Computed values

1. Ga₂PdY [Cmcm], neutral antisite palladium on the yttrium sublattice, 32-atom supercell: DFT-r2SCAN mean outward relaxation of the nearest neighbours around the defect -0.055 Å, max. displacement of host atoms 0.227 Å
2. Ga5Al3P3As5 [P3m1], neutral Al-on-P antisite (site 2 of 3), 48-atom cell: DFT-r2SCAN mean outward relaxation of the nearest neighbours around the defect 0.171 Å, max. displacement of host atoms 0.205 Å
3. IrTa₇ [Pm-3], neutral tantalum vacancy (14-fold site), 32-atom supercell: DFT-r2SCAN mean outward relaxation of the nearest neighbours around the defect -0.008 Å, max. displacement of host atoms 0.310 Å
4. Ca4Mg3H14 [P31m], neutral Ca vacancy (site 2 of 2), 63-atom cell: DFT-r2SCAN mean outward relaxation of the nearest neighbours around the defect 0.175 Å, max. displacement of host atoms 0.321 Å